DFT results

Task: estimate the r2SCAN+rVV10 result for a Nb2ZrSbTe6(213) slab (I4/mmm, No. 139).
Answer: surface energy per unit area 0.79 J m-2

Q: What does r2SCAN meta-GGA give for a Ca3Si2O4C3N6(10-11) slab (P-31m, No. 162) (remark: may be polar)?
A: The surface energy per unit area is 0.69 J m-2.

Task: estimate the r2SCAN+rVV10 result for a Bi2PbTe4(40-1) slab (C2/c, No. 15).
Answer: surface energy per unit area 0.34 J m-2

Task: estimate the r2SCAN meta-GGA result for the (10-12) surface of CaNb2O6 (P-3).
Answer: surface energy per unit area 0.84 J m-2

Q: What does r2SCAN meta-GGA give for an In4AsSe3(100) slab (Pm-3m, No. 221)?
A: The surface energy per unit area is 0.30 J m-2.

Q: What does r2SCAN meta-GGA give for the (331) surface of ZrRuTe (F-43m) (remark: may be polar)?
A: The surface energy per unit area is 1.57 J m-2.

Q: What does r2SCAN+rVV10 give for a SnIn2(10-10) slab (P-3m1, No. 164)?
A: The surface energy per unit area is 0.52 J m-2.

Q: What does r2SCAN meta-GGA give for a BeCaO2(10-10) slab (P3121, No. 152)?
A: The surface energy per unit area is 1.45 J m-2.

Q: What does r2SCAN+rVV10 give for a Sn4ZnTe5(11-20) slab (P3m1, No. 156)?
A: The surface energy per unit area is 0.41 J m-2.

Q: What does r2SCAN meta-GGA give for the (001) surface of Cu6AlSi (Pmm2)?
A: The surface energy per unit area is 1.32 J m-2.

Q: What does r2SCAN+D3 give for a Be3LiNOF8(11-20) slab (R3, No. 146)?
A: The surface energy per unit area is 0.28 J m-2.

Task: estimate the r2SCAN meta-GGA result for an Al2Pt2Ca(104) slab (I4/mmm, No. 139).
Answer: surface energy per unit area 1.25 J m-2

Q: What does r2SCAN meta-GGA give for an ordered Sn0.5Ge0.5(0001) slab (R-3m, No. 166)?
A: The surface energy per unit area is 0.82 J m-2.

Q: What does r2SCAN meta-GGA give for a SrSiTeO6(10-11) slab (P312, No. 149) (remark: may be polar)?
A: The surface energy per unit area is 1.09 J m-2.

Task: estimate the r2SCAN meta-GGA result for the (0001) surface of Ni4SiB (P-6) (no spin).
Answer: surface energy per unit area 2.31 J m-2

Task: estimate the r2SCAN+rVV10 result for a NaCl-type cadmium telluride(100) slab.
Answer: surface energy per unit area 0.38 J m-2

Q: What does r2SCAN+rVV10 give for the (0001) surface of LiIrSe2 (P-3m1) (remark: may be polar)?
A: The surface energy per unit area is 1.14 J m-2.

Task: estimate the r2SCAN+U result for a TiMnSiO5(110) slab (P-1, No. 2).
Answer: surface energy per unit area 0.87 J m-2

Q: What does r2SCAN meta-GGA give for a CdCsBr2Cl(201) slab (P4/mmm, No. 123)?
A: The surface energy per unit area is 0.20 J m-2.

Q: What does r2SCAN meta-GGA give for the (2-1-11) surface of ZrTi3Ta16N24 (P312)?
A: The surface energy per unit area is 2.51 J m-2.

Task: estimate the r2SCAN+rVV10 result for a Cd2Hg(11-23) slab (P63/mmc, No. 194) (remark: perhaps lowered by a distortion).
Answer: surface energy per unit area 0.67 J m-2

Q: What does r2SCAN meta-GGA give for the (100) surface of AuSi2P3 (Cmc21)?
A: The surface energy per unit area is 0.57 J m-2.

Task: estimate the r2SCAN meta-GGA result for a MoZnN2(10-12) slab (P63mc, No. 186) (remark: may be polar).
Answer: surface energy per unit area 2.11 J m-2

Q: What does r2SCAN+rVV10 give for the (001) surface of Li2Cd3GeTe3Se2S (P1)?
A: The surface energy per unit area is 0.39 J m-2.